We ran TASK on r2SCAN geometries on the F-43m phase of GaP with Be-for-Ga substitution at 6.25% of the Ga positions (doping level 1.5×10²¹ cm⁻³) (periodic neutral impurities, r2SCAN lattice of the undoped host, spin-orbit coupling neglected) (remark: not checked against measurements) and found that its EV − EF is 0.346 eV and its depth of the Fermi level below the CBM is 2.707 eV.
We ran HSE06 on r2SCAN geometries on GaAs (F-43m) with Ca on 6.25% of the Ga sites (1.4×10²¹ cm⁻³) (periodic array of neutral dopants, at the undoped r2SCAN lattice, no spin-orbit coupling) (remark: not checked against measurements) and found that its energy of the VBM above the Fermi level for the undoped host at the same hole concentration, assuming rigid bands is 0.354 eV and its Fermi-level density of states N(EF) for the same number of holes in rigid host bands is 6.2e+21 per eV per cm³.
When diamond-structure Ge (Fd-3m) in which Mg replaces 0.781% of the atoms (N_Mg = 3.4×10²⁰ cm⁻³) (neutral dopants on a regular lattice, r2SCAN cell of the dopant-free crystal, SOC off, L valley used for the CBM) is calculated with r2SCAN (remark: not checked against measurements), the energy of the VBM above the Fermi level for the undoped host at the same hole concentration, assuming rigid bands is 0.328 eV and the Fermi-level density of states N(EF) for the same number of holes in rigid host bands is 3.4e+21 per eV per cm³.
We ran TASK on r2SCAN geometries on InSb:C (F-43m, N_C = 4.5×10²⁰ cm⁻³, 3.12% of Sb sites) (periodic doping, neutral charge state, lattice vectors held at pristine r2SCAN+rVV10 values, SOC off) (remark: not checked against measurements) and found that its EV − EF is 0.190 eV and its depth of the Fermi level below the CBM is 0.361 eV.
When GaAlAs2:Mg (P-4m2, 12.5% of Al sites, [Mg] = 1.4×10²¹ cm⁻³) (neutral dopants arranged periodically in an ordered alloy, fixed undoped r2SCAN cell, without spin-orbit interaction) is calculated with r2SCAN (remark: not checked against measurements), the energy of the VBM above the Fermi level for the undoped host at the same hole concentration, assuming rigid bands is 0.287 eV and the Fermi-level density of states N(EF) for the same number of holes in rigid host bands is 7.6e+21 per eV per cm³.
When C_N-doped cubic BN (F-43m) at 6.25% N-site occupancy (5.3×10^21 cm^-3) (periodic neutral impurities, r2SCAN lattice of the undoped host, spin-orbit coupling neglected) is calculated with r2SCAN (remark: not checked against measurements), the energy of the VBM above the Fermi level for the undoped host at the same hole concentration, assuming rigid bands is 0.505 eV and the Fermi-level density of states N(EF) for the same number of holes in rigid host bands is 1.6e+22 per eV per cm³.
We ran LAK on r2SCAN geometries on GaAlAs2 (P-4m2) with Zn on 12.5% of the Ga sites (1.4×10²¹ cm⁻³) (ordered alloy, periodic array of neutral dopants, at the undoped r2SCAN lattice, no spin-orbit coupling) (remark: not checked against measurements) and found that its EV − EF is 0.258 eV and its depth of the Fermi level below the CBM is 2.091 eV.
We ran LAK on r2SCAN geometries on beryllium-doped GaAlAs2 (P-4m2) containing 6.8×10²⁰ cm⁻³ of substitutional Be_Ga (6.25% of that sublattice) (neutral dopants arranged periodically in an ordered alloy, fixed undoped r2SCAN cell, without spin-orbit interaction) (remark: not checked against measurements) and found that its energy of the VBM above the Fermi level for the undoped host at the same hole concentration, assuming rigid bands is 0.185 eV and its Fermi-level density of states N(EF) for the same number of holes in rigid host bands is 5.9e+21 per eV per cm³.
We ran TASK on r2SCAN geometries on the F-43m phase of ZnTe with Cu-for-Zn substitution at 6.25% of the Zn positions (doping level 1.1×10²¹ cm⁻³) (periodic doping, neutral charge state, lattice vectors held at pristine r2SCAN+rVV10 values, SOC off) (remark: not checked against measurements) and found that its energy of the VBM above the Fermi level for the undoped host at the same hole concentration, assuming rigid bands is 0.258 eV and its Fermi-level density of states N(EF) for the same number of holes in rigid host bands is 6.8e+21 per eV per cm³.
We ran LAK on r2SCAN geometries on AlSb (F-43m) with Cd on 3.12% of the Al sites (5.4×10²⁰ cm⁻³) (periodic array of neutral dopants, at the undoped r2SCAN+rVV10 lattice, no spin-orbit coupling) (remark: not checked against measurements) and found that its Fermi energy below the valence band edge for jellium doping of the pure host to the same hole density is 0.180 eV.
When AlP:Zn (F-43m, N_Zn = 7.6×10²⁰ cm⁻³, 3.12% of Al sites) (periodic neutral impurities, r2SCAN lattice of the undoped host, spin-orbit coupling neglected) is calculated with HSE06 on r2SCAN geometries (remark: not checked against measurements), the EV − EF is 0.124 eV and the depth of the Fermi level below the CBM is 2.337 eV.
When InAlP2 (P-4m2) with C on 1.56% of the P sites (3.4×10²⁰ cm⁻³) (ordered alloy, periodic array of neutral dopants, at the undoped r2SCAN lattice, no spin-orbit coupling) is calculated with r2SCAN (remark: not checked against measurements), the EV − EF is 0.147 eV and the depth of the Fermi level below the CBM is 2.058 eV.
We ran HSE06 on r2SCAN+rVV10 geometries on 2H-MoTe2 (P63/mmc) with Nb on 4.17% of the Mo sites (5.4×10²⁰ cm⁻³) (bulk layered crystal, periodic array of neutral dopants, at the undoped r2SCAN+rVV10 lattice, no spin-orbit coupling) (remark: not checked against measurements) and found that its energy of the VBM above the Fermi level for the undoped host at the same hole concentration, assuming rigid bands is 0.141 eV and its Fermi-level density of states N(EF) for the same number of holes in rigid host bands is 7.5e+21 per eV per cm³.
We ran LAK on r2SCAN geometries on InAs (F-43m) with Sn on 6.25% of the As sites (1.1×10²¹ cm⁻³) (periodic array of neutral dopants, at the undoped r2SCAN+rVV10 lattice, no spin-orbit coupling) (remark: not checked against measurements; the band is ill-defined at some k-points) and found that its EV − EF is 0.225 eV and its depth of the Fermi level below the CBM is 0.671 eV.
When GaAlAs2:Cd (P-4m2, 12.5% of Al sites, [Cd] = 1.4×10²¹ cm⁻³) (neutral dopants arranged periodically in an ordered alloy, fixed undoped r2SCAN cell, without spin-orbit interaction) is calculated with LAK on r2SCAN geometries (remark: not checked against measurements), the energy of the VBM above the Fermi level for the undoped host at the same hole concentration, assuming rigid bands is 0.285 eV and the Fermi-level density of states N(EF) for the same number of holes in rigid host bands is 7.7e+21 per eV per cm³.